Computed values

Task: estimate the rev-vdW-DF2 result for GeY2Sb2Te7 [P3m1] (+1.5% biaxial strain in the (0001) plane).
Answer: out-of-plane strain ε⊥ for the (0001) orientation -1.217 %

Task: estimate the r2SCAN+D3(BJ) result for Hf4ZrSe10 [No. 164] (-1.6% biaxial strain in the (0001) plane).
Answer: out-of-plane strain ε⊥ for the (0001) orientation 0.690 %

Q: What does DFT (PBEsol) give for InAl3P2As2 [R3m] (-1.5% biaxial strain in the (0001) plane)?
A: The out-of-plane strain ε⊥ for the (0001) orientation is 0.864 %.

Q: What does DFT (PBEsol) give for Nb2CN [No. 164] (+1% biaxial strain in the (0001) plane)?
A: The out-of-plane strain ε⊥ for the (0001) orientation is -0.599 %.

Task: estimate the r2SCAN+rVV10 result for Mo4SSeTe6 [No. 156] (+1.6% biaxial strain in the (0001) plane).
Answer: out-of-plane strain ε⊥ for the (0001) orientation -0.922 %

Task: estimate the DFT-LDA result for WMoN2 [No. 156] (+0.5% biaxial strain in the (0001) plane).
Answer: out-of-plane strain ε⊥ for the (0001) orientation -0.282 %

Q: What does DFT (PBEsol) give for Ta4Nb3C7 [No. 166] (+1.5% biaxial strain in the (0001) plane)?
A: The out-of-plane strain ε⊥ for the (0001) orientation is -1.094 %.

Task: estimate the PBE+D3(BJ) result for WPtS4 [No. 187] (+1% biaxial strain in the (0001) plane).
Answer: out-of-plane strain ε⊥ for the (0001) orientation -0.686 %

Task: estimate the DFT (PBE) result for Si6GeC5 [No. 157] (-1% biaxial strain in the (0001) plane).
Answer: out-of-plane strain ε⊥ for the (0001) orientation 0.215 %

Q: What does DFT (PBEsol) give for B7N4P3 [No. 160] (-0.75% biaxial strain in the (0001) plane)?
A: The out-of-plane strain ε⊥ for the (0001) orientation is 0.270 %.

Task: estimate the PBE+D3(BJ) result for Hf5S2Se8 [No. 164] (+1.5% biaxial strain in the (0001) plane).
Answer: out-of-plane strain ε⊥ for the (0001) orientation -0.614 %

Task: estimate the DFT (PBEsol) result for epsilon-tantalum nitride [No. 189] (+2% biaxial strain in the (0001) plane).
Answer: out-of-plane strain ε⊥ for the (0001) orientation -0.943 %

Task: estimate the DFT (PBE) result for InGaZnO4 (IGZO) [No. 160] (-0.8% biaxial strain in the (0001) plane).
Answer: out-of-plane strain ε⊥ for the (0001) orientation 0.748 %

Task: estimate the DFT-LDA result for TiMoN2 [No. 194] (+2% biaxial strain in the (0001) plane).
Answer: out-of-plane strain ε⊥ for the (0001) orientation -0.972 %

Task: estimate the DFT (PBEsol) result for PbSnSbCl [No. 160] (-1% biaxial strain in the (0001) plane).
Answer: out-of-plane strain ε⊥ for the (0001) orientation 1.492 %

Task: estimate the PBE+D3(BJ) result for Sn2SSe2Te [P3m1] (+2% biaxial strain in the (0001) plane).
Answer: out-of-plane strain ε⊥ for the (0001) orientation -2.455 %